First-principles data

1. W3MoSe6S2 (space group P3m1): r2SCAN with spin–orbit coupling r²SCAN energy gap with spin-orbit interaction 0.57 eV
2. Cs2Ag2MgBr6 (space group R-3m): r2SCAN with spin–orbit coupling r²SCAN energy gap with spin-orbit interaction 2.45 eV
3. Ge3Si13 (space group P1): r2SCAN with spin–orbit coupling r²SCAN energy gap with spin-orbit interaction 0.72 eV
4. C13H11ClCuN3 (space group Cmc21): r2SCAN with spin–orbit coupling r²SCAN energy gap with spin-orbit interaction 1.47 eV
5. C16H16N2O4Zn (space group P2/c): r2SCAN with spin–orbit coupling r²SCAN energy gap with spin-orbit interaction 2.54 eV
6. CsAgMgS2 (space group Cmme): r2SCAN with spin–orbit coupling r²SCAN energy gap with spin-orbit interaction 2.70 eV
7. KTl2SeF (space group P2_1/m): r2SCAN with spin–orbit coupling r²SCAN energy gap with spin-orbit interaction 1.26 eV
8. Tl2(OH)Br (space group P21/m): r2SCAN with spin–orbit coupling r²SCAN energy gap with spin-orbit interaction 1.89 eV
9. WMo2Te4Se2 (space group P3m1): r2SCAN with spin–orbit coupling r²SCAN energy gap with spin-orbit interaction 0.50 eV
10. AgBrCl2 (space group R-3m): r2SCAN with spin–orbit coupling r²SCAN energy gap with spin-orbit interaction 0.71 eV
11. CaCl2F2 (space group C2/m): r2SCAN with spin–orbit coupling r²SCAN energy gap with spin-orbit interaction 3.01 eV
12. Rb4LiI5 (space group R-3m): r2SCAN with spin–orbit coupling r²SCAN energy gap with spin-orbit interaction 4.10 eV
13. NaOH (space group Pbcm): r2SCAN with spin–orbit coupling r²SCAN energy gap with spin-orbit interaction 4.33 eV
14. ScSb3Te6 (space group R-3m): r2SCAN with spin–orbit coupling r²SCAN energy gap with spin-orbit interaction 0.63 eV
15. chalcopyrite MgGeAs2: r2SCAN with spin–orbit coupling r²SCAN energy gap with spin-orbit interaction 1.17 eV
16. K2Ca2AsP (space group P4mm): r2SCAN with spin–orbit coupling r²SCAN energy gap with spin-orbit interaction 2.10 eV